According to PBEsol, a (100)-oriented surface of Ti-W-Ni compound TiWNi4 in C2/m (11.6 Å film) has a density of states N(E) averaged over approximately E_F ± 0.2 eV of 0.910 states/eV per atom.

According to PW91, a (010)-oriented surface of V-Ga compound V3Ga in Cmmm (6.2 Å film) has a density of states N(E) averaged over approximately E_F ± 0.2 eV of 1.226 states/eV per atom.

According to PBEsol, α′-CoFe has a density of states N(E) averaged over approximately E_F ± 0.2 eV of 0.726 states/eV per atom, a degree of spin polarisation around E_F of -60.66 % and a maximum local spin moment of 2.725 Bohr magnetons. Experiment gives it an ordered moment of 2.8 μB (for Fe, ordered alloy, approximate, neutron diffraction and magnetization).

According to r²SCAN, a (11-20)-oriented surface of CY2 electride (3.6 Å film) has a density of states N(E) averaged over approximately E_F ± 0.2 eV of 0.835 states/eV per atom.

According to PBEsol, a (101)-oriented surface of O2Sm2Te in I4/mmm (3.8 Å film) has a density of states N(E) averaged over approximately E_F ± 0.2 eV of 3.189 states/eV per atom, a degree of spin polarisation around E_F of 96.62 % and a maximum local spin moment of 5.141 Bohr magnetons.

At the r²SCAN level, a (110)-oriented surface of CHf2N in P4/mmm (4.6 Å film) shows a density of states N(E) averaged over approximately E_F ± 0.2 eV of 0.316 states/eV per atom.

At the r²SCAN+rVV10 level, an atomically thin sheet of 1T'-MoTe2 (2 layers) (remark: doubtful: the average over energy may be far from the value at the Fermi level itself, and can even change the other way) shows a density of states N(E) averaged over approximately E_F ± 0.2 eV of 0.200 states/eV per atom.

According to r²SCAN, AsGaInN in R3m has a density of states N(E) averaged over approximately E_F ± 0.2 eV of 0.075 states/eV per atom.

At the PBE level, a (100)-oriented surface of vanadium molybdenum germanide VMoGe4 in P21/m (18.9 Å film) shows a density of states N(E) averaged over approximately E_F ± 0.2 eV of 0.628 states/eV per atom.

At the PBE level, a (10-10)-oriented surface of Au-Cu-Sn compound AuCuSn2 in P-3m1 (7.5 Å film) shows a density of states N(E) averaged over approximately E_F ± 0.2 eV of 0.567 states/eV per atom.

According to PBE, the (11-20) surface of RuIr in P-6m2 (9.6 Å film) has a density of states N(E) averaged over approximately E_F ± 0.2 eV of 1.439 states/eV per atom.

According to PBEsol, Ca2AgGe in Amm2 has a density of states N(E) averaged over approximately E_F ± 0.2 eV of 0.602 states/eV per atom and an avg. Fermi velocity v_F of 3.783 10⁵ m/s.